First-principles data

Compound, Case, Theory, Remark, Result
bilayer of GaSe-type In2SSe (S-In-In-Se from the bottom) midway between AbbA BccB and AbbA CaaC stacking, "stacking listed bottom to top, anions in uppercase", optB86b-vdW, not checked against measurements; sensitive to the choice of valence shells, stacking energy relative to AbbA BccB 21.04 meV per unit cell; vertical distance between the nearest atomic planes of adjacent layers 3.113 Å
bilayer of GaSe-type Ga2SeTe (Se-Ga-Ga-Te from the bottom) on GaSe-type Ga2SeTe (Te-Ga-Ga-Se from the bottom) midway between AbbA BccB and AbbA CaaC stacking, "stacking listed bottom to top, anions in uppercase", DFT-LDA, not checked against measurements, stacking energy relative to AbbA BccB 19.97 meV per unit cell; vertical distance between the nearest atomic planes of adjacent layers 3.167 Å
bilayer of GaSe-type Ga2SSe (S-Ga-Ga-Se from the bottom) on GaS in AbbA AbbA stacking, "stacking written from the bottom layer up, anion sites capitalized, lattice mismatch fully accommodated by strain", HSE06-D3(BJ) on r2SCAN+rVV10 geometries, "not checked against measurements; sensitive to the layer spacing, which this method didn't relax", stacking energy relative to AbbA BccB 94.56 meV per unit cell
midpoint structure between the AbbA BccB and AbbA CaaC registries of R-stacked bilayer GaSe, "ε_biaxial = -4%, registry given bottom first, anions in caps", r2SCAN+rVV10, not checked against measurements, stacking energy relative to AbbA BccB 10.94 meV per unit cell; vertical distance between the nearest atomic planes of adjacent layers 3.463 Å